First-principles data

Crystal	Space group	Method	Magnetization M [μB per atom]
V₂SrO₆	C2/m, #12	r2SCAN+rVV10	0.00
V₅Al₃Co₂O₂₀	Cmcm, #63	r²SCAN	0.00